DFT results

Within GAM, a (0 1 0)-oriented surface of diiron carbide (Fe$_{2}$C) (space group Pbcm) (4.9-Å-thick slab) is found to have a density of states within about 0.2 eV of the Fermi level of 0.702 states/eV per atom, a spin polarisation near the Fermi level of -55.09 % and a largest spin moment on one atom of 3.045 μB.